Formula & Space group & Case & Method & Remark & Result \\
\hline
amorphous Si3N4 with 4.3 NH2 and 4.3 NH per nm² & - & reaction butanal → C4H8O* (in which the surface's Si-N bond parts), 1.16 nm² cell, gas at 10 Pa & transition-state theory on HSE06-D3(BJ)//r²SCAN+rVV10 & r2SCAN+rVV10 missed its lab check on sticking probabilities; its edge-sharing tetrahedra may be unusually reactive; one patch of a glass that a learned potential made; the product can fall back, so it assumes a further step that takes 1 s; the slab has a lower form & log10(net TOF / s⁻¹) at 150 °C, without competing reactions -3.5; log10(net TOF / s⁻¹) at 250 °C, without competing reactions -3.1; log10(net TOF / s⁻¹) at 350 °C, without competing reactions -3.0; log10(net TOF / s⁻¹) at 450 °C, without competing reactions -4.1 \\
gaseous RhF2 & - & name: rhodium difluoride & ωB97M-V//ωB97X-D3(BJ) & not checked against measurements & vertical IP 11.05 eV; adiabatic IP 10.78 eV; vertical first electron affinity 2.32 eV; EA_adiab 2.51 eV; anion VDE 2.71 eV \\
amorphous SiO2 with 4.1×10¹⁴ OH/cm² & - & reaction [C2H3O2]* + Ru(cymene)(chd) → [C2H3O2]Ru(cymene)* + chd (Ru(cymene)(chd) = (1,3-cyclohexadiene)(p-cymene)ruthenium) at a full inhibitor layer of acetic acid (bound by AcOH + OH* → C2H3O2* + H2O; 3.4 per nm²), less one molecule per cell,, cell footprint 1.45 nm², gas pressure set to 10 Pa & transition-state theory on rev-vdW-DF2//r²SCAN+rVV10 & not checked against measurements; from a constrained structure, not a true saddle; one patch of a glass that a learned potential made; the slab has a lower form; the true top may be higher; with estimated vibrations & log k (base 10, k in s⁻¹) for the surface reaction from the adsorbed state at 250 °C -16.6 \\
gas-phase dissociation Cu(acac)(SMe2)⁺ → Cu(acac)⁺ + Me2S & - & acac: acetylacetonato & ωB97M-V//ωB97X-D3(BJ) & not checked against measurements; the double hybrid and the other functionals disagree & dissociation energy D_0 2.27 eV \\
clean molybdenum (110) surface & - & reaction pyrrole → C4H4N* + H* (by C-H scission), cell footprint 1.12 nm² & optB88-vdW//r²SCAN+rVV10 & not checked against measurements & reaction energy from the separated reactants to the adsorbed products -2.29 eV \\
a-InGaO (In:Ga = 1:2) & - & O atom (bonded to 2 In and 2 Ga; 3.18 Å from the defect) at an O vacancy holding one H (charge +1; as H on metal; the missing O was bonded to 1 In and 3 Ga; nearest metals Ga at 2.1 Å, Ga at 2.1 Å, In at 2.2 Å, Ga at 2.4 Å and Ga at 3.2 Å) & r2SCAN & not checked against measurements; a learned potential made the glass; without the cell's charged background, about 0.2 eV higher per unit of positive charge; with the core hole its sign may differ & O 1s binding energy shift in the initial-state approximation, relative to the O mean in the pristine film 0.60 eV; defect-induced initial-state shift in the O 1s binding energy of the same atom 0.01 eV \\
InAs & F-43m & interstitial Na atom at a coherent twin interface on the (111) plane, ortho-twin, in the +1 charge state & HSE06 on r²SCAN geometries & not checked against measurements & minimum segregation energy over sites in the planar fault, for the side of the polar fault on which the defect has the lower energy, negative if bound to the fault -0.259 eV \\
amorphous form of Ga2O3 & - & H atom (nearest O at 0.991 and 1.82 Å; its O has Ga at 1.87 Å (which has 4 O), Ga at 1.96 Å (5 O)) at an O vacancy holding two H (charge +1; as one H on metal and a hydroxyl; the missing O was bonded to 3 Ga; nearest metals Ga at 2.0 Å, Ga at 2.2 Å, Ga at 2.6 Å, Ga at 2.7 Å and Ga at 2.9 Å) & r2SCAN & a learned potential made the glass; this form is never the stable one in HSE06 & integrated s spin density within the atom's PAW sphere 0.005 electrons \\
gas-phase dissociative electron attachment e⁻ + GaHEt → GaH + C2H5⁻ & - & - & PBE0-D3(BJ)//ωB97X-D3(BJ) & not checked against measurements & 0 K thermochemical threshold energy 1.69 eV \\
gas-phase dissociative electron attachment e⁻ + SiMe3(NiPr2) → SiMe3⁻ + NiPr2 & - & - & B2GP-PLYP-D3(BJ)//ωB97X-D3(BJ) & not checked against measurements & 0 K thermochemical threshold energy 3.15 eV \\
Ta at the coincidence interface of Mo(110) with O-terminated α-quartz SiO2(0001) & - & one solute atom per 1.19 nm², matched at 17:6 surface cells, rotated by 4.7°, SiO2 strained by -0.9% and -4.3% & RPBE & not checked against measurements; an idealized interface, with no sites tried inside the SiO2; the partner has distorted & energy change on moving the solute from a substitutional site in bulk Mo to the most stable segregation site -0.39 eV \\
MoF4 + Cl⁺ + 2e⁻ channel in the electron ionization of gas-phase MoF4Cl & - & - & ωB97M-V//ωB97X-D3(BJ) & not checked against measurements & 0 K thermochemical threshold energy 15.55 eV \\
Nb-substituted 2H-MoSe2 (P63/mmc, 2% of Mo replaced, N_Nb = 3.2×10²⁰ cm⁻³) & - & bulk layered structure, periodically repeated neutral impurities, r2SCAN+rVV10 lattice of the pure host, spin-orbit coupling not included & TASK on r²SCAN+rVV10 geometries & not checked against measurements & EV − EF 0.168 eV; EC − EF 1.364 eV \\
CdI2-type HfS2 & - & substitutional Al impurity at the Hf site (AlHf), Δμi = 0 for all elements, relative to the elemental phases & HSE06 & a lower state may be missing; a hybrid suits this metal reservoir poorly; not checked against measurements & E_form (EF at midgap) 2.91 eV; equilibrium charge state for a mid-gap Fermi level -1 e; ΔEf(q = +1) with the Fermi energy at the VBM 3.48 eV; ΔEf(q = -1) with the Fermi energy at the VBM 3.83 eV \\
amorphous InGaZnO_x (In/Ga/Zn molar ratio 10/1/1) & - & O atom (of a hydroxyl; neighbours Zn at 2.06 Å (which has 4 O), In at 2.24 Å (6 O), In at 2.30 Å (6 O); H at 0.972 Å; 0.97 Å from the defect) at interstitial H (charge -1; as a hydroxyl; nearest metals Zn at 2.5 Å, In at 2.6 Å, In at 2.7 Å, In at 3.4 Å and In at 3.6 Å) & r²SCAN ΔSCF & a learned potential made the glass; it may ionize in a larger cell; metals trap two of the electrons, and in HSE06 such forms are almost never as stable as charge +1; includes a lasting rearrangement of the glass; without the cell's charged background, about 0.2 eV higher per unit of positive charge & ΔBE(O 1s) relative to the O mean in the defect-free film 2.17 eV \\
gaseous TiF2(OH)2⁺ & - & doublet, cation of: difluorodihydroxotitanium & ωB97X-D3(BJ) & - & lowest Hirshfeld fragment spin population of a hydroxo (OH) ligand 0.05; highest sum of Hirshfeld atomic spin populations over one hydroxo ligand 0.95 \\